With PBE, we obtain for a (110)-oriented surface of orthorhombic Li<sub>2</sub>SiO<sub>3</sub> (lithium metasilicate) in Cmc2<sub>1</sub>, no. 36 (13.7-Å-thick slab) a VBM depth below vacuum of 6.9 eV. With PBE, we obtain for a neutral O vacancy (next to 4 Zr) in HfZr4O10 in I4/m (45-atom cell) a largest local magnetic moment (spin contribution) of 0.103 μ_B. With r2SCAN, we obtain for a (0001)-oriented surface of corundum-type gallia (9.0-Å-thick slab) an E<sub>surf</sub> of 1.3 J/m². With PBEsol, we obtain for In at the Si position (In<sub>Si</sub>) (site 2 of 3) in trigonal TiSiC<sub>2</sub> in P3m1, no. 156 (1/9 substitution) a lattice parameter a of 3.220 Å, a unit-cell edge length c of 15.85 Å, an average of the 4 shortest interatomic distances from the doping site of 2.195 Å and a volumetric strain based on volume per atom of 2.382 %. Calculations on monoclinic NaGeI<sub>3</sub> in P2<sub>1</sub>/m, no. 11 with MACE-MPA-0+D3(BJ) (machine-learned potential) yield a volume per atom of 36 Å³ per atom. Calculations on a (11-20)-oriented surface of rhombohedral CSi<sub>3</sub> in R3m, no. 160 (6.7-Å-thick slab) with PBE yield a DOS near E<sub>F</sub> (about ±0.2 eV) of 0.332 states/eV per atom. With PBE, we obtain for tetragonal ordered Mg<sub>0.5</sub>Zn<sub>0.5</sub>F<sub>2</sub> in P-42<sub>1</sub>m, no. 113 a lattice parameter a of 4.743 Å, a unit-cell edge length c of 6.272 Å, a calculated density of 3.899 g cm⁻³, an average distance from each atom to its closest neighbor of 2.023 Å and a mean separation ⟨d⟩ between fluorine and its 3 closest neighbors of 2.045 Å. With PBE, we obtain for a (10-10)-oriented surface of hexagonal Be<sub>2</sub>Cr in P6<sub>3</sub>/mmc, no. 194 (7.3-Å-thick slab) (remark: doubtful) a DOS near E<sub>F</sub> (about ±0.2 eV) of 0.590 states/eV per atom.